Compound, Space group, Case, Functional, Remark, Result, lab value
TaSiC2, P3m1, -, PET-MAD-S 1.6 (machine-learned potential), without LO-TO splitting, highest-frequency Γ mode without LO–TO splitting 830 1/cm, -
COTe, "R3m, No. 160", +2% uniaxial strain along [11-20], rVV10, doubtful: the differences between the cells may be largely numerical noise or rounding; without LO-TO splitting, highest-frequency Γ mode without LO–TO splitting 1876 1/cm, -
Ga3Ag4MgSr2, "P-4m2, No. 115", -, r²SCAN, -, mean atomic volume 22.4 A^3/atom, -
CuGdSi, "P6_3/mmc, No. 194", "-4.5% biaxial strain in the (10-10) plane, other dimensions held", GGA-PBEsol, -, DOS within ~0.2 eV of EF 0.341 states/eV per atom; spin polarisation in the vicinity of the Fermi level 47.78 %; largest atomic spin magnetic moment 6.815 μ_B; strain-induced change in total energy 61.37 meV atom⁻¹; average of the two in-plane principal stresses (tension taken as positive) -12.89 GPa, -
ZnCdMgSe2S, "P1, No. 1", P1 order with 50% unlike pairs, HSE, -, calculated band-gap energy 2.52 eV, -
NiPtCo3Fe5, "P4mm, No. 99", -1% uniaxial strain along [110], MACE-MPA-0 (machine-learned potential), doubtful: it relaxed to a cell whose proportions differ from the given one's by over 8%, mean atomic volume 12.2 A^3/atom, -
VNa2AgSe4, "I-42m, No. 121", -, PET-OMat-S+D3(BJ) (machine-learned potential), -, E_f -0.61 eV atom⁻¹, -
cinnabar CdTe, P3121, +3.6% shear strain between [11-20] and [0001], HSE12s, -, calculated band-gap energy 1.11 eV, unstrained CdTe (F-43m): band gap = 1.45 eV (298 K)
InScYN3, "Imm2, No. 44", "+1.5% uniaxial strain along [001], other dimensions held", GGA-PBEsol, -, "hole effective mass (harmonic mean over directions) 0.521 m_e; strain-induced change in total energy 2.741 meV atom⁻¹; uniaxial stress (+ tensile, − compressive) 4.797 GPa", -
TiPdSi2, Pmmm, -, PET-OMat-S (machine-learned potential), -, mean atomic volume 14.3 A^3/atom, -
NiAl3Zr2, "R-3m, No. 166", -, BEEF-vdW, -, calculated band-gap energy 0.00 eV, -
Mg3BaO4, "Cmmm, No. 65", -, GGA-PBEsol, -, mean atomic volume 12.4 A^3/atom, -
PdY, "Cmcm, No. 63", on the lattice of YCu, optB88-vdW, -, DOS within ~0.2 eV of EF 0.663 states/eV per atom; mean Fermi velocity ⟨vF⟩ 4.887 10⁵ m/s, -
ThPb, Pm-3m, -, GGA-PBEsol, doubtful, mean Fermi velocity ⟨vF⟩ 3.522 10⁵ m/s, -
Bi2NiHf6, "P-62m, No. 189", -, HSE, -, DOS within ~0.2 eV of EF 0.449 states/eV per atom, -
Al2Ga4P3As3, "Pm, No. 6", -, GFN1-xTB (tight binding), -, shear modulus (VRH average) 32.47 GPa; Young's modulus (Voigt–Reuss–Hill average) 82.91 GPa; Poisson's ratio (Voigt–Reuss–Hill average) 0.277; empirical-model Hv 4.902 GPa; isotropic aggregate VP 5.140 km/s; shear sound speed (polycrystalline) 2.855 km/s, -
As2O3, "P6_3mc, No. 186", at 12 GPa, r²SCAN, -, photon energy at which the absorption coefficient reaches 10 μm⁻¹ 2.918 eV; reflectivity R(λ = 589 nm) 26.54 %; 589 nm refractive index 3.113; extinction coefficient k at 589 nm 0.182; 193 nm refractive index 2.322; extinction coefficient k at 193 nm 2.061, "As2O3 (cubic (arsenolite), Fd-3m) at ambient pressure: refractive index = 1.755 (single crystal, at 589 nm)"
HgSiCl6, "R-3, No. 148", -, r2SCAN-L, -, hole effective mass (harmonic mean over directions) 1.516 m_e, -
InMnZr2, "P4/mmm, No. 123", at 7.5 GPa, GGA-PBEsol, -, DOS within ~0.2 eV of EF 0.929 states/eV per atom; mean Fermi velocity ⟨vF⟩ 3.672 10⁵ m/s; spin polarisation in the vicinity of the Fermi level -3.09 %; largest atomic spin magnetic moment 3.057 μ_B, -
TiCl2, "Fmm2, No. 42", +0.5% biaxial strain in the (010) plane, PET-OMat-S+D3(BJ) (machine-learned potential), -, strain-induced change in total energy 0.488 meV atom⁻¹; average of the two in-plane principal stresses (tension taken as positive) 0.805 GPa, -
Sn2Ta2S7Se, "P3m1, No. 156", at 0.5 GPa, LDA, -, DOS within ~0.4 eV of EF 0.312 states/eV per atom, -
Co4Pt5, I4/mmm, -, PET-OMat-S (machine-learned potential), -, lowest ω_opt(Γ) (< 0 if imaginary) 72.00 1/cm, -
CoIr, "Pm-3m, No. 221", -, GGA-PBEsol, not the ground state, E_f 0.27 eV atom⁻¹, -
Lu2Si2O7, C2/m, at 1.5 GPa, r²SCAN, -, hole effective mass (harmonic mean over directions) 2.710 m_e, -